DFT results

Y2O2(O2) (space group C2/m, no. 12) / HSE06 / computed lowest direct bandgap: 5.87 eV / computed band gap with SOC: 5.66 eV / D_calc: 5.22 g cm⁻³ / formation energy with respect to competing phases: 27 meV/atom
K3GdBr3Cl3 (space group R3) / HSE06 / computed lowest direct bandgap: 6.00 eV / computed band gap with SOC: 5.69 eV
HgAu4Ge2S7 (space group Cc, no. 9) / r2SCAN / computed lowest direct bandgap: 1.30 eV
Sr12Ga14O33 (space group I-4, no. 82) / HSE06 / computed lowest direct bandgap: 2.39 eV / computed band gap with SOC: 2.38 eV
HoTaO4 (space group C2/c) / HSE06 (remark: 4f levels left out) / computed lowest direct bandgap: 5.88 eV
KClO4 (space group Pnma) / HSE06 / computed lowest direct bandgap: 8.18 eV; vs experiment: band gap 6.0 eV (approximate value)
Ca3HgN (space group Pm-3m, no. 221) / r2SCAN / computed lowest direct bandgap: 0.46 eV
BaZnAsF (space group P4/nmm) / r2SCANh / computed lowest direct bandgap: 1.09 eV / D_calc: 5.75 g cm⁻³ / formation energy with respect to competing phases: -28 meV/atom
AlGeTe (space group R-3m) / HSE06 / computed lowest direct bandgap: 1.30 eV
Fe(CH6N4S)2(SCN)2 (space group P-1, no. 2) / HSE06 / computed lowest direct bandgap: 3.90 eV
Dy3GaO6 (space group Cmc21) / HSE06 (remark: 4f levels left out) / computed lowest direct bandgap: 5.49 eV
Ba3Ga3NbSi2O14 (space group P321, no. 150) / HSE06 / computed lowest direct bandgap: 5.31 eV / computed band gap with SOC: 5.20 eV
MgAl2GeN4 (space group Pmn21, no. 31) / HSE06 / computed lowest direct bandgap: 4.85 eV / computed band gap with SOC: 4.85 eV
K2Lu(CO3)(PO4) (space group P21/m, no. 11) / HSE06 / computed lowest direct bandgap: 6.30 eV / computed band gap with SOC: 6.22 eV
SrIn2P2 (space group P63/mmc, no. 194) / HSE06 / computed lowest direct bandgap: 1.02 eV / computed band gap with SOC: 1.02 eV
La(CN2)F (space group Cmcm, no. 63) / HSE06 / computed lowest direct bandgap: 3.94 eV / computed band gap with SOC: 3.94 eV
Nb9O21(AsO4) (space group C2, no. 5) / HSE06 / computed lowest direct bandgap: 3.85 eV / computed band gap with SOC: 3.75 eV
La3SiO2N3 (space group Fmm2, no. 42) / HSE06 / computed lowest direct bandgap: 2.51 eV / computed band gap with SOC: 2.45 eV
BiScO3 (space group C2/c) / HSE06 / computed lowest direct bandgap: 4.18 eV / D_calc: 7.26 g cm⁻³ / formation energy with respect to competing phases: 36 meV/atom
SrAlGeH (space group P3m1, no. 156) / HSE06 / computed lowest direct bandgap: 1.79 eV
Ag5BiO4 (space group P21/c, no. 14) / HSE06 / computed lowest direct bandgap: 2.69 eV / computed band gap with SOC: 2.53 eV / D_calc: 7.91 g cm⁻³ / formation energy with respect to competing phases: 5 meV/atom
ilmenite MgSnO3 / r2SCAN / computed lowest direct bandgap: 3.73 eV
Mg4TeSe2S (space group Pmn21, no. 31) / HSE06 / computed lowest direct bandgap: 3.63 eV
Cu2CdSnTe3S (space group Cm) / HSE06 / computed lowest direct bandgap: 0.73 eV